DFT results

Within PBEsol on r2SCAN+rVV10 geometries, (001)-oriented polar orthorhombic Hf0.5Zr0.5O2 (space group Pca2_1) between short-circuited titanium-terminated TiN(111) electrodes (8 cation planes thick, ordered alloy, rock-salt TiN strained to fit the film, abrupt single-domain model, polarization counted from cubic fluorite, with Nb in place of all the outermost cations and 1/2 O added for each outermost cation at its top interface, polarized toward the top interface) (remark: the same calculation in HSE06 missed its lab check) is found to have an electron barrier height for polarization directed away from the interface of 0.81 eV, a φ_Bn at the interface where P points from the film into the electrode of 1.14 eV, a Φ_p (P pointing away from the interface) of 3.24 eV and a hole barrier Φ_h at the interface with positive bound polarization charge of 2.91 eV.
a shorted capacitor of polar (Pca21) Hf0.5Zr0.5O2 (001) between W(110) electrodes (8 cation planes thick, ordered alloy, bcc W strained to fit the film, abrupt single-domain model, polarization counted from cubic fluorite, with Ti in place of the metal of the electrode's first plane at its top interface, polarized away from the top interface) was studied in LDA on r2SCAN+rVV10 geometries (remark: the same calculation in HSE06 missed its lab check), where its electron barrier height for polarization directed away from the interface equals 0.91 eV, its φ_Bn at the interface where P points from the film into the electrode equals 1.71 eV, its Φ_p (P pointing away from the interface) equals 3.10 eV and its hole barrier Φ_h at the interface with positive bound polarization charge equals 2.30 eV.
Within r2SCAN+rVV10, (001)-oriented polar orthorhombic Hf0.5Zr0.5O2 (space group Pca2_1) between short-circuited tantalum-terminated TaN(111) electrodes (8 cation planes thick, ordered alloy, rock-salt TaN strained to fit the film, abrupt single-domain model, polarization counted from cubic fluorite, with 1/2 F added for each outermost cation at its top interface, polarized away from the top interface) (remark: the same calculation in HSE06 missed its lab check; an electrode reconstructed) is found to have an electron barrier height for polarization directed away from the interface of 1.36 eV, a φ_Bn at the interface where P points from the film into the electrode of 1.79 eV, a Φ_p (P pointing away from the interface) of 3.27 eV and a hole barrier Φ_h at the interface with positive bound polarization charge of 2.83 eV.
a wurtzite-type Al0.67Sc0.33N(0001) capacitor with Ti-terminated TiN(111) electrodes at zero bias (8 cation planes thick, ordered alloy with zigzag chains of the rarer cation, rock-salt TiN strained to fit the film, single domain, with Ga in place of all the outermost cations at its top interface, polarized toward the top interface) was studied in PBEsol on r2SCAN+rVV10 geometries (remark: the same calculation in HSE06 missed its lab check; the electrode is strained by up to 5.6%; an interface reacted), where its electron barrier height for polarization directed away from the interface equals 0.35 eV, its φ_Bn at the interface where P points from the film into the electrode equals 0.42 eV, its Φ_p (P pointing away from the interface) equals 2.38 eV and its hole barrier Φ_h at the interface with positive bound polarization charge equals 2.32 eV.
Within r2SCAN+rVV10, a shorted capacitor of polar (Pca21) Hf0.5Zr0.5O2 (001) between Mo(110) electrodes (8 cation planes thick, ordered alloy, bcc Mo strained to fit the film, single domain, polarization counted from cubic fluorite, with Ge in place of all the outermost cations at its top interface, polarized toward the top interface) (remark: the same calculation in HSE06 missed its lab check; an interface reacted) is found to have an electron barrier height for polarization directed away from the interface of 1.52 eV, a φ_Bn at the interface where P points from the film into the electrode of 1.04 eV, a Φ_p (P pointing away from the interface) of 3.05 eV and a hole barrier Φ_h at the interface with positive bound polarization charge of 3.54 eV.
a wurtzite-phase AlN(0001) film with top and bottom HfN(110) electrodes shorted together (8 cation planes thick, rock-salt HfN strained to fit the film, abrupt single-domain model) was studied in LDA on r2SCAN+rVV10 geometries (remark: the same calculation in HSE06 missed its lab check), where its electron barrier height for polarization directed away from the interface equals 2.48 eV, its φ_Bn at the interface where P points from the film into the electrode equals 1.46 eV, its Φ_p (P pointing away from the interface) equals 1.80 eV and its hole barrier Φ_h at the interface with positive bound polarization charge equals 2.83 eV.
Within r2SCAN+rVV10, a short-circuited Ru(0001)/HfO2(111)/Ru(0001) capacitor with a polar Pca2_1 film (10 cation planes thick, hcp Ru strained to fit the film, abrupt single-domain model, polarization counted from cubic fluorite) (remark: the same calculation in HSE06 missed its lab check) is found to have an electron barrier height for polarization directed away from the interface of 2.06 eV, a φ_Bn at the interface where P points from the film into the electrode of 2.36 eV, a Φ_p (P pointing away from the interface) of 2.89 eV and a hole barrier Φ_h at the interface with positive bound polarization charge of 2.59 eV.
Within RPBE on r2SCAN+rVV10 geometries, a short-circuited Ru(0001)/wurtzite Al0.67Sc0.33N(0001)/Ru(0001) capacitor (8 cation planes thick, ordered alloy with zigzag chains of the rarer cation, hcp Ru strained to fit the film, abrupt single-domain model, with 1 N added for each outermost cation at its top interface, polarized toward the top interface) (remark: the same calculation in HSE06 missed its lab check) is found to have an electron barrier height for polarization directed away from the interface of 1.35 eV, a φ_Bn at the interface where P points from the film into the electrode of 1.75 eV, a Φ_p (P pointing away from the interface) of 1.69 eV and a hole barrier Φ_h at the interface with positive bound polarization charge of 1.29 eV.
a shorted capacitor of tetragonal (P4mm) PbTiO3 (001) on SrO-ended SrRuO3(001) and under Al(001) (17 cation planes thick, ending in TiO2, cubic perovskite SrRuO3 and fcc Al strained to fit the film, abrupt single-domain model, polarized away from the top interface, reached by spontaneous reversal from the opposite polarity) was studied in LDA on r2SCAN+rVV10 geometries (remark: the same calculation in HSE06 missed its lab check; an electrode reconstructed; carriers spilled into the film in r2SCAN+rVV10, so barriers and fields reflect a pinned band edge, not the interface), where its electron barrier height for polarization directed away from the interface equals -0.16 eV, its φ_Bn at the interface where P points from the film into the electrode equals -0.17 eV, its Φ_p (P pointing away from the interface) equals 1.75 eV and its hole barrier Φ_h at the interface with positive bound polarization charge equals 1.76 eV.
the short-circuited Al/PbTiO3/Al heterostructure (tetragonal P4mm film, all layers (001)-oriented) (16 cation planes thick, ending in TiO2 below and PbO above, fcc Al strained to fit the film, abrupt single-domain model, polarized away from the top interface) was studied in PBEsol with a finer k-mesh on r2SCAN+rVV10 geometries (remark: the same calculation in HSE06 missed its lab check; an electrode reconstructed; sensitive to the k-mesh; carriers spilled into the film in r2SCAN+rVV10, so barriers and fields reflect a pinned band edge, not the interface), where its electron barrier height for polarization directed away from the interface equals 0.34 eV, its φ_Bn at the interface where P points from the film into the electrode equals -0.62 eV, its Φ_p (P pointing away from the interface) equals 1.27 eV and its hole barrier Φ_h at the interface with positive bound polarization charge equals 2.23 eV.
a short-circuited Ru(0001)/ZrO2(111)/Ru(0001) capacitor with a polar Pca2_1 film (6 cation planes thick, hcp Ru strained to fit the film, abrupt single-domain model, polarization counted from cubic fluorite, with 1 O removed for each outermost cation at its top interface, polarized away from the top interface) was studied in LDA on r2SCAN+rVV10 geometries (remark: the same calculation in HSE06 missed its lab check), where its electron barrier height for polarization directed away from the interface equals 1.14 eV, its φ_Bn at the interface where P points from the film into the electrode equals 1.49 eV, its Φ_p (P pointing away from the interface) equals 2.62 eV and its hole barrier Φ_h at the interface with positive bound polarization charge equals 2.27 eV.
a short-circuited W(110)/HfO2(001)/W(110) capacitor with a polar Pca2_1 film (10 cation planes thick, bcc W strained to fit the film, abrupt single-domain model, polarization counted from cubic fluorite) was studied in RPBE on r2SCAN+rVV10 geometries (remark: the same calculation in HSE06 missed its lab check), where its electron barrier height for polarization directed away from the interface equals 1.73 eV, its φ_Bn at the interface where P points from the film into the electrode equals 2.18 eV, its Φ_p (P pointing away from the interface) equals 2.85 eV and its hole barrier Φ_h at the interface with positive bound polarization charge equals 2.39 eV.
a RhAl(001)/PbZr0.5Ti0.5O3(001)/RhAl(001) capacitor (P4mm film, Rh-terminated electrodes) under short-circuit boundary conditions (17 cation planes thick, ending in PbO, ordered alloy, CsCl-type RhAl strained to fit the film, abrupt single-domain model) was studied in TASK on r2SCAN+rVV10 geometries (remark: the same calculation in HSE06 missed its lab check; the electrode is strained by up to 5.2%), where its electron barrier height for polarization directed away from the interface equals 1.69 eV, its φ_Bn at the interface where P points from the film into the electrode equals 1.23 eV, its Φ_p (P pointing away from the interface) equals 1.72 eV and its hole barrier Φ_h at the interface with positive bound polarization charge equals 2.18 eV.
a short-circuited metal-insulator-metal stack (metal: Pd(110), insulator: wurtzite Al0.67Sc0.33N(0001)) (8 cation planes thick, ordered alloy with zigzag chains of the rarer cation, fcc Pd strained to fit the film, abrupt single-domain model) was studied in TASK on r2SCAN+rVV10 geometries (remark: the same calculation in HSE06 missed its lab check; the electrode is strained by up to 5.6%; an electrode reconstructed), where its electron barrier height for polarization directed away from the interface equals 2.74 eV, its φ_Bn at the interface where P points from the film into the electrode equals 1.85 eV, its Φ_p (P pointing away from the interface) equals 0.94 eV and its hole barrier Φ_h at the interface with positive bound polarization charge equals 1.82 eV.
Within RPBE on r2SCAN+rVV10 geometries, a wurtzite-type Ga0.67Sc0.33N(0001) capacitor with Ru-terminated RuAl(001) electrodes at zero bias (8 cation planes thick, ordered alloy with zigzag chains of the rarer cation, CsCl-type RuAl strained to fit the film, single domain) (remark: the same calculation in HSE06 missed its lab check; an interface reacted) is found to have an electron barrier height for polarization directed away from the interface of 1.57 eV, a φ_Bn at the interface where P points from the film into the electrode of 1.04 eV, a Φ_p (P pointing away from the interface) of 1.60 eV and a hole barrier Φ_h at the interface with positive bound polarization charge of 2.13 eV.
Within r2SCAN+rVV10, a short-circuited metal-insulator-metal stack (metal: Pt(111), insulator: wurtzite Al0.67Sc0.33N(0001)) (8 cation planes thick, ordered alloy with zigzag chains of the rarer cation, fcc Pt strained to fit the film, single domain, with 1/3 O added for each outermost cation at its top interface, polarized toward the top interface) (remark: the same calculation in HSE06 missed its lab check; an interface reacted) is found to have an electron barrier height for polarization directed away from the interface of 1.66 eV, a φ_Bn at the interface where P points from the film into the electrode of 0.93 eV, a Φ_p (P pointing away from the interface) of 1.39 eV and a hole barrier Φ_h at the interface with positive bound polarization charge of 2.12 eV.